Computed values

At the r2SCAN meta-GGA level, orthorhombic HfMoWN3 (hafnium molybdenum tungsten nitride) [Imm2, orthorhombic] shows a volume per atom of 11.2 A^3/atom.
According to rVV10, rhombohedral GeBi2Te4 [R-3m, rhombohedral] (-3.6% [11-20] uniaxial strain) has a direction-averaged hole mass m_h (harmonic mean) of 0.114 mₑ, an E_strain of 7.466 meV/atom and a uniaxial stress (tension positive) of -1.977 GPa.